amorphous InGaZnO4 (cooled at 270 K/ps), In atom (neighbours O at 2.11, 2.20, 2.22 and 2.49 Å; nearest metal Zn at 2.80 Å; 3.05 Å from the defect) with the most spin in its sphere at an O vacancy holding one H (charge 0; as H on metal; the missing O was bonded to 2 In and 2 Zn; nearest metals Zn at 1.7 Å, Zn at 1.7 Å, In at 2.7 Å, Ga at 3.0 Å and In at 3.2 Å) | HSE06 on r²SCAN geometries (remark: a learned potential made the glass; the structure isn't a minimum in HSE06; it may ionize in a larger cell; this form is never the stable one in HSE06) | l = 0 component of the spin population in the atom's PAW augmentation sphere 0.216 electrons | p-projected spin density integrated over the atomic PAW sphere 0.079 electrons | l = 2 spin population in the atom's PAW augmentation sphere 0.003 electrons